Calculated properties

[HSE06] monoclinic Na2Sb2SeS3 (Pm, no. 6): mean distance from Se to its 6 nearest neighbours = 2.942 Å, mean distance from S to its 6 nearest neighbours = 2.878 Å
[PET-OMat-S (machine-learned potential)] KTe (P63/mmc), (11-20) surface, 11.1 Å film: surface energy = 0.21 J/m2
[HSE06] hexagonal Y6ZnTe2 (P-62m, no. 189), point defect V_Y^0 (11-fold site), 27-atom cell, from the pure elements (remark: doubtful: it includes the strain energy of another functional's geometry): formation energy = 1.49 eV
[r2SCAN+D3(BJ)] rhombohedral MgGa2Te4 (R-3m, no. 166), nanosheet, 2 layers: electron affinity = 4.24 eV
[HSE06] triclinic NiSeS5F2 (P1, no. 1): calculated band gap = 2.37 eV
[PBEsol+DMFT] chalcopyrite AgInS2 (I-42d), Pd substituting for In, 1 in 10: largest lasting moment of a d shell in the paramagnet = 0.239 μB, largest instantaneous moment of a d shell = 0.832 μB
[r2SCAN] tetragonal Ti3Nb2 (001) surface (I4/mmm, no. 139), 14.5 Å film: mean distance to the nearest neighbour = 2.810 Å, distance between the film's outermost nuclei = 13.00 Å, shortest distance between two atoms = 2.782 Å
[r2SCAN] cubic TiNb (110) surface (Pm-3m, no. 221), 4.6 Å film: density of states within about 0.2 eV of the Fermi level = 1.470 states/eV per atom
[LDA] monoclinic Na2CuF4 (010) surface (P2_1/c, no. 14), 4.6 Å film (remark: doubtful: it includes the strain energy of another functional's geometry): surface energy = 0.58 J/m2
[r2SCAN] rhombohedral Ti3W3Al2 (10-10) surface (R32, no. 155), 6.1 Å film: mean distance to the nearest neighbour = 2.588 Å, distance between the film's outermost nuclei = 4.874 Å, shortest distance between two atoms = 2.513 Å
[HSE06] orthorhombic SrAu2SnS4 (I222, no. 23): calculated smallest direct gap = 2.330 eV
[vdW-DF-C09] trigonal Co2NiCu (11-20) surface (P3m1, no. 156), 7.4 Å film: density of states within about 0.2 eV of the Fermi level = 0.977 states/eV per atom, largest spin moment on one atom = 1.867 μB
[r2SCAN+rVV10] monoclinic La3Au2As4 (C2/m, no. 12) (remark: doubtful: it includes the strain energy of another functional's geometry): formation energy = -1.18 eV/atom
[r2SCAN] SrAlSi2 (P-3m1), neutral H interstitial, 32-atom cell: density of states within about 0.4 eV of the Fermi level = 0.167 states/eV per atom
[HSE06+D3(BJ)] ZrSn2TiTe8 (C2/m) (remark: doubtful: it includes the strain energy of another functional's geometry): energy of mixing from Zr3TiTe8 and Sn3TiTe8 in the R-3m structure = 18.02 meV/atom
[HSE06] SrSnS2 (P21/m), (010) surface, 8.3 Å film: electron affinity = 2.93 eV
[PBEsol] ScAgZrSe4 (Imma), neutral Zr vacancy, 28-atom cell, from the pure elements: formation energy = 6.62 eV
[HSE06] tetragonal MgPtGa3 (100) surface (I4mm, no. 107), 5.7 Å film (remark: doubtful): density of states within about 0.2 eV of the Fermi level = 0.393 states/eV per atom
[r2SCAN] orthorhombic BaZn2Sb2 (010) surface (Pnma, no. 62), 9.0 Å film: ionization energy = 3.87 eV
[PBEsol] bridgmanite (magnesium metasilicate) (Pnma, no. 62), point defect Ta_Mg, 1 in 8 (remark: doubtful: the moment doesn't fit the electron count, so bands are partly filled on this k-mesh): net spin moment of the cell = 1.518 μB, largest spin moment on one atom = 1.033 μB
[MS0] trigonal NaLi2LaP2 (P-3m1, no. 164) (remark: doubtful: it includes the strain energy of another functional's geometry): formation energy = -1.04 eV/atom
[r2SCAN+D3(BJ)-ATM] monoclinic CdGa2SnO6 (C2/c, no. 15), point defect Bi_Sn, 1 in 4: net spin moment of the cell = 0.976 μB, largest spin moment on one atom = 0.207 μB
[r2SCAN] monoclinic Ca2MnSnSe4 (P2/m, no. 10), point defect V_Se^0 (next to 3 Ca, 2 Mn and 1 Sn), 32-atom cell: calculated gap between filled and empty levels = 0.299 eV
[PBEsol] tetragonal Hf3ZrFe4 (110) surface (P4/mmm, no. 123), 6.6 Å film: work function = 4.32 eV